Calculated properties

Within PW91, Ga2Al2SbAs3 (Cm) is found to have a hole mass (harmonic mean over directions) of 0.107 m_e.
AlIn$_{3}$Sb$_{3}$As (R3m) was studied in DFT (r2SCAN), where its hole mass (harmonic mean over directions) equals 0.210 m_e.
Within DFT (PBEsol), MgCdZn$_{3}$S$_{5}$ (R3m) is found to have a hole mass (harmonic mean over directions) of 0.533 m_e, a shear modulus (Hill average) of 25.25 GPa, a Young's modulus (Hill average) of 67.56 GPa, an elastic constant C11 of 103.6 GPa and an elastic constant C12 of 53.86 GPa.
spinel ZnIn$_{2}$O$_{4}$ (Fd-3m) was studied in DFT (PBE) (remark: doubtful), where its hole mass (harmonic mean over directions) equals 1.671 m_e.